We ran r²SCAN on half-Heusler LiGaSi (1 1 0) (d_slab = 22.6 Å) and found that its theoretical band gap is 0.00 eV.
When Co4Sb4Te3S (P1) is calculated with HSE, the theoretical band gap is 0.00 eV.
When Sr2SbBr (I4_1/amd) is calculated with r2SCAN+D4+SOC, the theoretical band gap is 1.21 eV.
We ran HISS+SOC on lithium niobite (11-20) (R3m) (d_slab = 5.8 Å) and found that its theoretical band gap is 0.92 eV.
We ran HSE on Rb2RhCo2S4 (Fmmm) and found that its theoretical band gap is 1.55 eV.
When barium silicofluoride (11-20) (R-3m) (d_slab = 14.4 Å) is calculated with HSEsol+SOC, the theoretical band gap is 9.30 eV.
When a (100)-cut slab of EuTiO3Cl (≈9 Å thick, O → Se substitution at the outermost O sites) is calculated with HSE12, the theoretical band gap is 1.56 eV.
We ran HSE03 on Ti3In (1 1 1) (Pm-3m) (d_slab = 11.9 Å) and found that its theoretical band gap is 0.00 eV.